HSE06 run on HfLa2MgO6 (space group R3), keeping the MgY2HfO6 lattice finished: E_onset (α = 10 μm⁻¹) = 6.743 eV, reflectance (589 nm) = 12.47 %, index of refraction at 589 nm = 2.092, extinction coefficient k at 589 nm = 0.000, index of refraction at 193 nm = 2.751, extinction coefficient k at 193 nm = 0.003
vdW-DF3-opt2 run on SrCd2N2 (space group P-3m1) (remark: without LO-TO splitting) finished: highest phonon wavenumber at q = 0 (without LO–TO splitting) = 349 cm^-1
PET-OMat-S (machine-learned potential) run on Ag3Ba2Sn4Zn (space group P-4m2) finished: isotropic shear modulus μ (Hill approximation) = 13.13 GPa, isotropic Young's modulus in the Voigt–Reuss–Hill (VRH) scheme = 36.05 GPa, elastic stiffness c11 = 71.58 GPa, elastic stiffness c12 = 26.54 GPa, elastic stiffness c13 = 39.94 GPa, elastic stiffness c33 = 71.64 GPa
revTPSS run on Br2IPbTl (space group Cmc2_1) finished: calculated VBM–CBM gap = 2.63 eV